Computed values

transition-state theory on HSE06//r2SCAN+rVV10 with r2SCAN+rVV10's prefactor predicts that a single Ge adatom on bare InAs(110) (remark: the same calculation in r2SCAN+rVV10 missed its lab check on barriers) has a hopping rate per path in the second easiest direction at 25 °C of 0.011 s⁻¹, a hopping rate per path in the second easiest direction at 100 °C of 10 s⁻¹, a hopping rate per path in the second easiest direction at 250 °C of 25000 s⁻¹ and a hopping rate per path in the second easiest direction at 400 °C of 1.9e+06 s⁻¹.

transition-state theory on PBEsol with r2SCAN+rVV10's prefactor predicts that Mg₁ on bare wurtzite ZnO(10$\bar{1}$0) (remark: the same calculation in r2SCAN+rVV10 missed its lab check on barriers; the adatom is metastable, as it's lower once it enters or rearranges the surface) has a hopping rate per path in the second easiest direction at 25 °C of 1.1e-09 s⁻¹, a hopping rate per path in the second easiest direction at 100 °C of 3.9e-05 s⁻¹, a hopping rate per path in the second easiest direction at 250 °C of 6.3 s⁻¹ and a hopping rate per path in the second easiest direction at 400 °C of 4900 s⁻¹.

transition-state theory on rev-vdW-DF2 with r2SCAN+rVV10's prefactor gives a single Bi adatom on bare NiSi(010), in the setting Pnma, whose b is the shortest axis (remark: the same calculation in r2SCAN+rVV10 missed its lab check on barriers; the thin slab distorts; the surface is metastable, as it has a lower form) a hopping rate per path in the second easiest direction at 25 °C of 100 s⁻¹, a hopping rate per path in the second easiest direction at 100 °C of 12000 s⁻¹, a hopping rate per path in the second easiest direction at 250 °C of 2.5e+06 s⁻¹ and a hopping rate per path in the second easiest direction at 400 °C of 4.8e+07 s⁻¹.

transition-state theory on r2SCAN+rVV10 with PBEsol's prefactor gives Hf_1 on Ru(10$\bar{1}$0) (remark: this method missed its lab check on barriers; the slab's magnetism may be an artefact) a hopping rate per path in the second easiest direction at 25 °C of 2.7e-12 s⁻¹, a hopping rate per path in the second easiest direction at 100 °C of 1.5e-07 s⁻¹, a hopping rate per path in the second easiest direction at 250 °C of 0.039 s⁻¹ and a hopping rate per path in the second easiest direction at 400 °C of 38 s⁻¹.

transition-state theory on rev-vdW-DF2 with r2SCAN+rVV10's prefactor predicts that one Sn adatom on unpassivated Si(100) with buckled Si–Si dimers in a p(2×2) arrangement (remark: the same calculation in r2SCAN+rVV10 missed its lab check on barriers; probably depends on the cell's size; assumes that the spin changes freely along the path) has a hopping rate per path in the second easiest direction at 25 °C of 6700 s⁻¹, a hopping rate per path in the second easiest direction at 100 °C of 390000 s⁻¹, a hopping rate per path in the second easiest direction at 250 °C of 4.1e+07 s⁻¹ and a hopping rate per path in the second easiest direction at 400 °C of 5.3e+08 s⁻¹.